Simulation summary

HISS gives a (100)-oriented surface of monoclinic lanthanum platinum germanide (LaPtGe3) (P2/m) (8.5 Å film) a theoretical electronic band gap of 0.00 eV.